DFT results

Formula  Symmetry  Method  Remark  Excess enthalpy over a mechanical mixture of P4/mmm Mg₄Ag₃Ga and P4/mmm Mg₄Ag₃Al [meV/atom]
tetragonal Mg₈Ag₆AlGa  I4/mmm  AM05  doubtful: it includes the strain energy of another functional's geometry  1.795